DFT results

Task: estimate the PBEsol result for Na2ZnGeSeS3 (Cm) (on the lattice of Na2ZnSnSeS3).
Answer: lowest Γ-point phonon frequency excluding acoustic modes (imaginary reported as negative) 68.38 cm^-1

Task: estimate the PET-OMat-S (machine-learned potential) result for orthorhombic titanium zinc cobalt nitride (Ti4ZnCoN2) (Amm2) ((010) biaxial strain, ε∥ = +2.4%, ε⊥ = 0).
Answer: lowest Γ-point phonon frequency excluding acoustic modes (imaginary reported as negative) -35.85 cm^-1

Q: What does LDA give for SnTe3 (P4/mmm)?
A: The lowest Γ-point phonon frequency excluding acoustic modes (imaginary reported as negative) is 39.86 cm^-1.

Task: estimate the HSE06 result for hexagonal MnCoGe (P63/mmc) (biaxially strained by +0.8% in the (10-10) plane).
Answer: lowest Γ-point phonon frequency excluding acoustic modes (imaginary reported as negative) -31.24 cm^-1

Q: What does r2SCAN give for cubic perovskite BaNbO3 (Pm-3m)?
A: The lowest Γ-point phonon frequency excluding acoustic modes (imaginary reported as negative) is 136.1 cm^-1.

Task: estimate the r2SCAN result for ScZrV2P2 (I4mm).
Answer: lowest Γ-point phonon frequency excluding acoustic modes (imaginary reported as negative) 174.1 cm^-1

Task: estimate the r2SCAN result for cubic HfO2 (Fm-3m).
Answer: lowest Γ-point phonon frequency excluding acoustic modes (imaginary reported as negative) 238.3 cm^-1

Task: estimate the PBEsol result for monoclinic sodium tin zirconium sulfide (Na2SnZrS4) (P2/m) (at the lattice parameters of Na2SnZrSe4).
Answer: lowest Γ-point phonon frequency excluding acoustic modes (imaginary reported as negative) 33.48 cm^-1